Calculated properties

[CAM-B3LYP+SOC] tetragonal ordered Zn0.5Hg0.5Sn0.5Ge0.5P2 (I-4, #82): volume = 22.6 Å³/atom
[PET-OMAD-S+D3(BJ) (machine-learned potential)] inverse spinel magnesium indate (Imma, #74): volume = 12.4 Å³/atom
[r²SCAN+rVV10] Ra2Cu4AsP3 (Amm2): volume = 20.3 Å³/atom
[DFT (r2SCAN)] tetragonal ordered Mg0.5Cd0.5S (I41/amd, #141): volume = 19.1 Å³/atom